First-principles data

compound  space group  functional  result  measured
potassium hexafluoronickelate(IV)  Fm-3m  HSE06  lattice parameter along the a axis 8.205 Å; crystallographic density Dx 3.017 g/cm³; mean nearest-neighbor separation 2.022 Å; minimum atomic pair distance r_min 1.767 Å  a = 8.11 Å (cubic)
HfNbMnCo  F-43m  r²SCAN  lattice parameter along the a axis 6.210 Å; crystallographic density Dx 10.69 g/cm³; mean nearest-neighbor separation 2.689 Å; minimum atomic pair distance r_min 2.689 Å  -
Ca5InGa2  Fmmm  r²SCAN  lattice parameter along the a axis 11.40 Å; lattice parameter b 11.40 Å; lattice parameter c 14.98 Å  -
PdSn6Bi2  P31m  PBEsol  lattice parameter along the a axis 8.158 Å; lattice parameter c 4.165 Å  -